an extra Mo atom in amorphous Ti37Al27C36, relaxed from the largest voids, mean over sites
functional: RPBE on r2SCAN geometries
remark: not checked against measurements; a learned potential made the glass; an estimate, as the glass settled further at some sites
solution energy (against bulk Mo): 0.39 eV

an extra Mn atom in amorphous HfO2, charge +3, Fermi level at mid-gap, mean over cells' lowest sites
functional: r2SCAN+rVV10 on r2SCAN geometries
remark: not checked against measurements; a learned potential made the glass; the glass settled further in some cells
solution energy (against bulk Mn): -0.34 eV
solution energy (against a free Mn atom): -3.80 eV

Zn atom inserted into amorphous ZrSiO4, net charge +1, Fermi energy at midgap, cell average over ground-state sites
functional: DFT-r2SCAN
remark: not checked against measurements; a learned potential made the glass; charge or spin leaves the guest in some cells
solution energy (against bulk Zn): 0.48 eV
solution energy (against a free Zn atom): -0.99 eV

an extra Zr atom in amorphous Ni50Ta50, relaxed from the largest voids, mean over sites
functional: RPBE on r2SCAN geometries
remark: not checked against measurements; a learned potential made the glass
solution energy (against bulk Zr): 0.62 eV
solution energy at the easiest hop's saddle (against bulk Zr): 2.16 eV

Ni2Al3 (P-3m1), Rh on Ni's site, rich limits set by the pure elements or spontaneous vacancies, ignoring other compounds
functional: PBEsol on r2SCAN geometries
remark: not checked against measurements
solution energy (Ni-rich, Rh from bulk Rh): -0.41 eV
solution energy (Al-rich, Rh from bulk Rh): -1.96 eV

aluminum (Fm-3m), substitutional antimony dopant
functional: DFT-r2SCAN
remark: not checked against measurements
solution energy (against bulk Sb): 1.35 eV

Ta5N6 (P6_3/mcm), germanium at an interstitial site
functional: RPBE on r2SCAN geometries
remark: not checked against measurements
solution energy (against bulk Ge): 4.77 eV

MoN (Pnma), Na on Mo's site, rich limits set by the pure elements or spontaneous vacancies, ignoring other compounds
functional: DFT-r2SCAN
remark: not checked against measurements; the perfect host can distort, which makes this less sure
solution energy (Mo-rich, Na from bulk Na): 0.76 eV
solution energy (N-rich, Na from bulk Na): -0.26 eV

niobium disilicide (P6_222), niobium-site yttrium, rich limits from the elemental reference phases or the onset of spontaneous vacancy formation, neglecting secondary compound phases
functional: DFT-r2SCAN
remark: not checked against measurements
solution energy (Nb-rich, Y from bulk Y): 1.90 eV
solution energy (Si-rich, Y from bulk Y): 0.30 eV

ZrB2 (P6/mmm), interstitial Cl, most stable site, Cl next to 2 B, Cl taken from Cl2 gas
functional: RPBE on rescaled r2SCAN geometries
remark: not checked against measurements
solution energy (without zero-point energy): 11.09 eV
solution energy (with zero-point energy from r2SCAN): 11.17 eV

Ru2Al3 (I4/mmm), aluminum-site nickel, lowest-energy inequivalent site, rich limits bounded by the elemental phases or spontaneous vacancy formation, competing compounds not considered
functional: DFT-r2SCAN
remark: not checked against measurements
solution energy (Ru-rich, Ni from bulk Ni): 0.49 eV
solution energy (Al-rich, Ni from bulk Ni): 1.77 eV

zirconium nitride (Fm-3m), antimony at an interstitial site
functional: optB86b-vdW on r2SCAN geometries
remark: not checked against measurements; it pushes an atom of N off its site
solution energy (against bulk Sb): 12.01 eV

rhodium silicide (Pnma), rhodium-site lithium
functional: DFT-r2SCAN
remark: not checked against measurements
solution energy (against bulk Li and bulk Rh): 1.68 eV

ditungsten carbide (P-31m), osmium at an interstitial site
functional: PBEsol on r2SCAN geometries
remark: not checked against measurements
solution energy (against bulk Os): 6.11 eV

amorphous Sc2O3, one H2 molecule, at one cell's lowest site, centred 2.11 Å from the nearest atom of the undisturbed glass, closest contact H to O 2.06 Å
functional: rev-vdW-DF2 on r2SCAN+rVV10 geometries
remark: not checked against measurements; a learned potential made the glass; bonds of the glass change; for the intact gas, which may also react with the glass
solution energy (from the free gas, negative if bound): 0.20 eV

tungsten carbide (P-6m2), tungsten-site calcium, rich limits from the elemental reference phases or the onset of spontaneous vacancy formation, neglecting secondary compound phases
functional: DFT-r2SCAN
remark: not checked against measurements; may not be converged with the cell's size
solution energy (W-rich, Ca from bulk Ca): 5.85 eV
solution energy (C-rich, Ca from bulk Ca): 5.39 eV

ScAl (Pm-3m), aluminum-site antimony, rich limits from the elemental reference phases or the onset of spontaneous vacancy formation, neglecting secondary compound phases
functional: PBEsol on r2SCAN geometries
remark: not checked against measurements
solution energy (Sc-rich, Sb from bulk Sb): -0.80 eV
solution energy (Al-rich, Sb from bulk Sb): 0.13 eV

TiC (Fm-3m), interstitial I, most stable site, I takes a site of C and pushes that atom out, I next to 6 Ti and 13 C, host C displaced off the lattice sites, I taken from HI with release of H2
functional: PBEsol on rescaled r2SCAN geometries
remark: not checked against measurements; the small cell strains the interstitial, raising its energy
solution energy (without zero-point energy): 9.07 eV
solution energy (with zero-point energy from r2SCAN): 9.10 eV

hafnium nitride (Fm-3m), hafnium-site calcium
functional: PBEsol on r2SCAN geometries
remark: not checked against measurements
solution energy (against bulk Ca and bulk Hf): 0.63 eV

tantalum diboride (P6/mmm), tantalum-site gold
functional: DFT-r2SCAN
remark: not checked against measurements; the ideal crystal is unstable in this method
solution energy (against bulk Au and bulk Ta): 5.23 eV

Ru atom inserted into amorphous GeSe, total cell charge 0, mean over cells of the lowest-energy site
functional: DFT-r2SCAN
remark: not checked against measurements; a learned potential made the glass
solution energy (against bulk Ru): -0.59 eV
solution energy (against a free Ru atom): -6.87 eV

ditantalum nitride (P-31m), vanadium at an interstitial site
functional: DFT-r2SCAN
remark: not checked against measurements
solution energy (against bulk V): 6.51 eV

platinum dialuminide (Fm-3m), chlorine at an interstitial site, energetically preferred kick-out site, Cl on the Pt site with the Pt atom pushed off-lattice, Cl coordinated by 8 Al, HCl as Cl source, H2 as by-product
functional: RPBE on rescaled r2SCAN geometries
remark: not checked against measurements; the lowest interstitial has a host atom off its site, which may take a high barrier to reach; in the undisturbed crystal it would dissolve less, bind to vacancies much more strongly and perhaps move faster
solution energy (without zero-point energy): 1.75 eV
solution energy (with zero-point energy from r2SCAN): 1.72 eV

Ta4N3 (I4/mmm), tantalum-site platinum, vacancy-ordered rock-salt structure, lowest-energy inequivalent site
functional: DFT-r2SCAN
remark: not checked against measurements; the ideal crystal is unstable in this method
solution energy (against bulk Pt and bulk Ta): 2.14 eV